DFT results

formula  space group  theory  density of states within about 0.4 eV of the Fermi energy [states/eV per atom]  electron spin polarization in an energy window around E_F [%]  largest local magnetic moment (spin contribution) [μB]
Au2Co7Sn3  P3m1  DFT (PBE)  1.066  -58.03  1.623